Computed values

Formula	Space group	System	Method	WF [eV]
tetragonal Co2TmB2C	I4/mmm, No. 139	(001)-oriented surface, top layer TmC, then B	r2SCAN	3.62
orthorhombic RhMg4La	Pmma, No. 51	(001)-oriented surface, top layer La, then La	r2SCAN	2.57
tetragonal In4As3Te	I-42m, No. 121	(101)-oriented surface, top layer a half-occupied layer of As, then In	r²SCAN+rVV10	3.89
hexagonal WZnN2	P6_3mc, No. 186	(10-11)-oriented surface, top layer W, then Zn	r2SCAN	4.11
tetragonal Zn12Sc	I4/mmm, No. 139	(110)-oriented surface, top layer a half-occupied layer of Zn, then 2 Zn and 2 Zn	r2SCAN	4.46
tetragonal Ir5Mg2SiB2	P4/mbm, No. 127	(100)-oriented surface, top layer B, then Ir	r2SCAN	5.32
LaPtGa	Pnma	(001) surface, ending in Ga over Pt	r2SCAN	3.92
monoclinic TiCuAgTe3	C2/m, No. 12	(010)-oriented surface, top layer TiCuAgTe3, then TiCuAgTe3	r²SCAN+rVV10	5.06
orthorhombic Sn2Y	Cmcm, No. 63	(010)-oriented surface, top layer 2 Sn, then Y	r2SCAN	4.71
tetragonal Pt2CaO4	P4_2/mmc, No. 131	(110)-oriented surface, top layer a half-occupied layer of CaO2, then Pt and 2 O	r2SCAN	4.40
monoclinic Sn2Pt2Ba	P2_1/m, No. 11	(100)-oriented surface, top layer Sn, then Pt	r2SCAN	3.72
cubic Be13Ca	Fm-3c, No. 226	(111)-oriented surface, top layer 3 Be, then Be	r2SCAN	4.62
L12 Ni3Fe	Pm-3m, No. 221	(100)-oriented surface, top layer 2 Ni, then FeNi	r2SCAN	4.69
LaMg2Al9	R-3m	(10-11) surface, ending in half a plane of La over Al	r2SCAN	3.45
hexagonal Mg6ScCa	P-6m2, No. 187	(0001)-oriented surface, top layer CaMg3, then ScMg3	r2SCAN	3.41
monoclinic PdNb2Se2S4	C2/m, No. 12	(20-1)-oriented surface, top layer S, then Se	r²SCAN+rVV10	5.50